Task: estimate the r2SCAN+rVV10 on r2SCAN geometries result for brittle cleavage parallel to the (110) crystallographic plane of NTa [Fm-3m, cubic] (a cut that shares one atomic plane's atoms between the two sides, with N outermost on one side and Ta on the other, reconstructed in a cell of 3.11 × 8.79 Å) (remark: not checked against measurements; in r2SCAN the structure is unstable, or nearly so, even before it's strained; may depend on the slab's thickness; r2SCAN probably overstates the clean faces' magnetism; the clean faces are a reconstruction, which may need heat to form; the slab may have begun to change phase, so it may depend on the thickness; the slab has begun to turn into another phase).
Answer: relaxed cleavage energy (sum over both faces, most stable structure found in r2SCAN) 2.91 J/m²

Task: estimate the PBEsol on rescaled r2SCAN geometries result for cleavage on the (100) plane of TiAl3 [I4/mmm] (D022 structure, cut between atomic planes 1.91 Å apart, with Ti and Al outermost on both sides) (remark: not checked against measurements; may be of another magnetic state).
Answer: relaxed work of separation W_sep in the 1×1 surface cell (both surfaces combined) 3.98 J/m², unrelaxed work of separation (both surfaces combined) 4.00 J/m² and σ_max of the rigid traction–separation curve (estimated at the r²SCAN peak position) 24.6 GPa

Task: estimate the RPBE on rescaled r2SCAN geometries result for cleavage fracture on a (111) plane decorated with Fe_Ir substitutional defects in Ir [Fm-3m, cubic] (3.91 Fe per nm² or 1 per 4 primitive cells of the plane, neutral cell, cut between atomic planes 2.22 Å apart) (remark: not checked against measurements).
Answer: relaxed cleavage energy (sum over both faces) 4.21 J/m²

Q: What does r2SCAN+rVV10 on r2SCAN geometries give for cleavage through a sheet of S on Cu sites in the (100) plane of Cu [Fm-3m] (3.92 S per nm² or 1 per 4 primitive cells of the plane, neutral cell, cut between atomic planes 1.79 Å apart) (remark: not checked against measurements)?
A: The relaxed cleavage energy (sum over both faces) is 3.14 J/m².

Task: estimate the r2SCAN+rVV10 on r2SCAN geometries result for brittle cleavage parallel to the (110) crystallographic plane of Al3Zr [I4/mmm, tetragonal] (D023 structure, a cut that shares one atomic plane's atoms between the two sides, with Al outermost on both sides) (remark: not checked against measurements; r2SCAN probably overstates the clean faces' magnetism).
Answer: relaxed work of separation W_sep in the 1×1 surface cell (both surfaces combined) 3.64 J/m²

Q: What does RPBE on rescaled r2SCAN geometries give for brittle cleavage parallel to the (0001) crystallographic plane of Si3Ti5 [P63/mcm, hexagonal] (Mn5Si3-type structure, cut between atomic planes 1.28 Å apart, with Ti outermost on one side and Ti and Si on the other) (remark: not checked against measurements; may be of another magnetic state)?
A: The relaxed work of separation W_sep in the 1×1 surface cell (both surfaces combined) is 3.65 J/m², the unrelaxed work of separation (both surfaces combined) is 3.91 J/m² and the σ_max of the rigid traction–separation curve (estimated at the r²SCAN peak position) is 24.6 GPa.

Q: What does r2SCAN give for brittle cleavage parallel to the (110) crystallographic plane of BP [F-43m, cubic] (cut between atomic planes 1.60 Å apart, with B and P outermost on both sides) (remark: not checked against measurements)?
A: The relaxed work of separation W_sep in the 1×1 surface cell (both surfaces combined) is 4.16 J/m², the unrelaxed work of separation (both surfaces combined) is 6.02 J/m², the theoretical cohesive strength for rigid-block separation is 45.7 GPa, the displacement jump at peak traction is 0.6 angstrom and the unrelaxed cleavage energy per broken bond is 2.73 eV.

Q: What does RPBE on rescaled r2SCAN geometries give for cleavage fracture on a (100) plane decorated with Sc_Mo substitutional defects in Mo [Im-3m, cubic] (2.52 Sc per nm² or 1 per 4 primitive cells of the plane, neutral cell, cut between atomic planes 1.58 Å apart) (remark: not checked against measurements; may be of another magnetic state)?
A: The relaxed cleavage energy (sum over both faces) is 5.36 J/m².